| Formula | Symmetry | Case | Method | Remark | Result |
|---|---|---|---|---|---|
| BF3 adsorbed on amorphous InGaZnO4 with 6.9 OH per nm² | - | coverage 0.86 per nm², intact | rev-vdW-DF2//r2SCAN+rVV10 | not checked against measurements; partly dissociated, with a bond stretched by over 18%; one small patch, and a learned potential made the glass; the surface is metastable, as it has a lower form; a bond of the surface opens | adsorption energy (negative if bound) -1.60 eV |
| reaction Co(CH₃NC(CH₃)NCH₂)* → Co* + CH₃NC(CH₃)NCH₂* on Al/Co-terminated CoAl(110) | - | - | harmonic transition-state theory on RPBE//rev-vdW-DF2 | may include the slab's own magnetism; the program warned about an electronic state | log10 of the backward rate constant in s⁻¹ (300 °C, per site at unit coverages) 8.4 |
| CF adsorbate on a substrate-free MoS₂ monolayer | - | associative (non-dissociative) adsorption at 0.72 nm⁻² | HSE06-D3//r2SCAN+rVV10 | not checked against measurements | adsorption energy (negative if bound) -0.49 eV |
| α-alumina | - | S_O center, net magnetization 0 μB (q = +2), 1 μB (q = +1) | HSE06 + one-dimensional multiphonon theory | one charge is never the lowest (negative U); a lower electronic state was found; one vibration describes it poorly; other routes probably dominate; such values missed their lab check badly, and real capture can be far faster | direct multiphonon capture cross-section at 300 K (electron capture at charge +2) 5.6e-22 cm²; direct multiphonon capture cross-section at 150 K (electron capture at charge +2) 6.2e-22 cm²; direct multiphonon capture cross-section at 450 K (electron capture at charge +2) 1.2e-21 cm²; direct multiphonon capture coefficient at 300 K (electron capture at charge +2) 1.1e-14 cm³/s; activation energy of the capture cross-section near 300 K (electron capture at charge +2) 0.02 eV |
| gaseous IrI2⁺ | - | triplet, cation of: iridium diiodide | ωB97X-D3(BJ) | a ground state's spin is unsure | Hirshfeld charge on the Ir atom 0.38 e; Hirshfeld charge on each I atom 0.31 e; Hirshfeld spin population on the Ir atom 1.34; Hirshfeld spin population on each I atom 0.33 |
| molybdenum (321) surface with adsorbed NH | - | surface cell area 1.11 nm² | rev-vdW-DF2 | - | work function (0.9 per nm²) 4.28 eV; mean Bader charge per adsorbate (0.9 per nm²) -0.95 e; work function (3.6 per nm²) 3.76 eV; mean Bader charge per adsorbate (3.6 per nm²) -0.95 e; work function (5.4 per nm²) 3.40 eV; mean Bader charge per adsorbate (5.4 per nm²) -0.95 e |
| a-InGaZnO (In:Ga:Zn = 1:4:1) | - | O atom (bonded to 3 Ga at 1.85 to 1.89 Å), sample 1, generated by quenching, no defect introduced | HSE06 on r2SCAN geometries | such values missed their lab check; a learned potential made the glass | quadrupole coupling C_Q of ¹⁷O 5.08 MHz |
| wurtzite aluminum nitride | P6₃mc, No. 186 | interstitial As (Asᵢ) diffusion, path: the lowest for long-range travel, charge -1 | r2SCAN | a rival form or path lies close; not checked against measurements | lowest principal value of the saddle's elastic dipole less the ground state's orientation average (positive if it expands the crystal) -4.9 eV; middle principal value of the saddle's elastic dipole less the ground state's orientation average (positive if it expands the crystal) -3.5 eV; highest principal value of the saddle's elastic dipole less the ground state's orientation average (positive if it expands the crystal) 12.8 eV |
| orthorhombic Ba₃Al₂Ge₂ | Immm, No. 71 | structure optimized with r2SCAN, axes chosen so that c > b > a | r2SCAN + spin-orbit coupling + Boltzmann transport with a constant relaxation time | the same calculation in r2SCAN missed its lab check on Hall coefficients for a constant mean free path; a component's sign depends on the scattering that is assumed; so anisotropic that a polycrystal's value can lie far from the mean | ordinary weak-field Hall coefficient at 295 K (negative if electron-like) (field along a) 45.1 ×10⁻¹⁰ m³/C; ordinary weak-field Hall coefficient at 295 K (negative if electron-like) (field along b) -6.63 ×10⁻¹⁰ m³/C; ordinary weak-field Hall coefficient at 295 K (negative if electron-like) (field along c) 3.72 ×10⁻¹⁰ m³/C; ordinary weak-field Hall coefficient at 295 K (negative if electron-like) (averaged over directions) 14.1 ×10⁻¹⁰ m³/C |
| amorphous-phase Hf₂Si₂O₅N₂ | - | reaction Si-N + H2O → Si-OH + H-N of one molecule with one Si-N bond, one representative scissile bond of 1.69 Å making angles of 120° and 151° at N, first shells: 2 O and 2 N around the attacked Si, 3 Si around the leaving N | transition-state theory on r2SCAN+rVV10 | not checked against measurements; a learned potential made the glass; other bonds change too; may be several orders of magnitude too high; the search is unsure in glasses with a metal; the attacked bond doesn't fully break; no tunnelling or back reaction | log10 of the rate per bond in s⁻¹ (in equilibrium with the gas at 1 bar, 25 °C) -37.5 |
| the reaction CH2NH2* → CH2NH* + H* on Ru(10-15) | - | - | harmonic transition-state theory on r2SCAN+rVV10//rev-vdW-DF2 | the same calculation in rev-vdW-DF2 missed its lab check on barriers | log10 of the forward rate constant in s⁻¹ (200 °C) 3.5; log10 of the forward rate constant in s⁻¹ (300 °C) 5.2; log10 of the forward rate constant in s⁻¹ (400 °C) 6.4; log10 of the backward rate constant in s⁻¹ (300 °C, per site at unit coverages) 1.0 |
| rock-salt MgO with 4 Be for Mg in 16 formula units | - | one quasi-random cell, (111) film clamped to the lattice of NbN, space group P1, pseudocubic axes a ≤ b ≤ c | PBEsol on r2SCAN+rVV10 geometries | not checked against measurements; the rock-salt cell is probably only metastable; the rock-salt cell is far from its ideal form; for one orientation of the dopants | mean Born effective charge of O along a -1.81 e; mean Born effective charge of O along b -1.82 e; mean Born effective charge of O along c -1.95 e |
| gaseous RuO | - | name: ruthenium monoxide | CCSD(T)//ωB97X-D3(BJ) | not checked against measurements | vertical electron affinity 1.43 eV; adiabatic electron affinity 1.45 eV; anion vertical detachment energy 1.44 eV |
| reaction Al(acac)I2* → AlI2* + acac* on Al-terminated θ-CuAl2(001) | - | acac: acetylacetonate | r2SCAN+rVV10//rev-vdW-DF2 | the same calculation in rev-vdW-DF2 missed its lab check; DFT didn't follow the whole path | energy of the transition state relative to the gas-phase reactant -1.35 eV |
| perovskite phase of KNbO₃ | - | epitaxial (001) film at -3% misfit strain, P4mm symmetry, apc ≤ bpc, single-domain state at 0 K, strain held fixed | LDA | the same calculation in r2SCAN+rVV10 missed its lab check; the cell is polar, so this may be a frozen ferroelectric's response; r2SCAN+rVV10 missed a lab check of how strain shifts anatase's soft mode | polarization induced by 1 MV/cm (normal to the film, in the softer sense) 1.17 μC/cm²; energy density stored at 1 MV/cm (normal to the film, in the softer sense) 0.59 J/cm³ |
| Si₃₂P₄O₇₄ supercell representing PSG with Si/P = 8 | - | one Cl2 molecule, most favorable site in one cell, center to nearest glass atom 3.14 Å before insertion, shortest contact after insertion 2.94 Å for Cl–O, no thermal motion | r2SCAN+rVV10 | the glass is a bond-switching model | Bader charge of the molecule -0.01 e; bond length in the molecule 1.983 Å; largest displacement of an atom of the glass 0.20 Å; strain energy of the glass 0.06 eV |
| gas-phase dissociative ionization e⁻ + GaMe2Br → GaMe2 + Br⁺ + 2 e⁻ | - | - | PBE0-D3(BJ)//ωB97X-D3(BJ) | not checked against measurements | thermochemical threshold energy at 0 K 15.85 eV |
| SiH₃⁻ formation from gaseous Sc(SiH₃)Cl₂ by electron-induced ion-pair dissociation, leaving ScCl₂⁺ | - | - | r2SCAN-D4//ωB97X-D3(BJ) | not checked against measurements | thermochemical threshold energy at 0 K 7.98 eV |
| tetragonal hafnium silicate (HfSiO₄) | I4₁/amd, No. 141 | B_Si center, charge 0, spin 1/2, about Cs symmetry, nucleus: O with 1 B at 1.45 Å and 2 Hf at 2.14 to 2.22 Å, 2.5 Å from the atom with the most spin, mean of 2 alike | r2SCAN on HSE06 geometries | - | quadrupole coupling eQVzz/h of ¹⁷O -3.46 MHz; net spin on the atom (in its Voronoi cell) 0.073 electrons |
| OH-covered am-SiO₂ in a rearranged geometry, with 1.4 × 10¹⁴ OH/cm² replaced by F | - | reaction OH(surface) + HF(g) → F(surface) + H2O(g), 1.45 nm² surface cell | (RPA+rSE)@PBEsol//r2SCAN+rVV10 | not checked against measurements; one patch of a glass that a learned potential made | mean reaction energy (from zero up to this coverage) -0.39 eV |
| isolated Rh atom on a suspended pristine 1H-NbS₂ monolayer | - | - | RPBE on rev-vdW-DF2 geometries | the same calculation in r2SCAN+rVV10 missed its lab check | binding energy (at its deepest site, against the free atom, positive if bound) 4.37 eV; energy relative to the free atom (at the transition state for passing through) -1.46 eV |
| [Cu(C₆H₅O₇)(H₂O)]2− in water | - | roughly tetrahedral, singlet, ligand bound by 1 alcohol OH and 2 carboxyl O, protonated at coordinated alcohol O; ligand, in any protonation state: citrate | ωB97M-V/SMD//B3LYP-D4 with 12 explicit outer waters | - | total intrinsic atomic orbital charge on the outer waters -0.57 e |
| reaction CHCHCCH* + O* → CHCCHC* + OH* on the Ir(211) surface | - | - | r2SCAN+rVV10//rev-vdW-DF2 | the same calculation in rev-vdW-DF2 missed its lab check | activation barrier from the separately adsorbed reactants 1.46 eV |
| Hf₀.₅Zr₀.₅O₂:Si (9.38 cat%) in the monoclinic P21/c phase | - | stress-free, Zr₁₅Hf₁₄Si₃O₆₄ SQS supercell, one configuration | r2SCAN+rVV10 | the monoclinic phase is strongly distorted | effective coordination number of O 2.9; mean bond length of O 2.041 Å |